Simulation summary

Co21Ge2B6 in No. 225
functional: DFT-r2SCAN
largest atomic moment: 2.09 μB
magnetisation: 1.03 T
size of the spin polarisation at Fermi level: 48 %
lead of parallel spins over the best other order: 26 meV per magnetic atom
measured: saturation moment per atom = 0.406 μB (Cr23C6 type)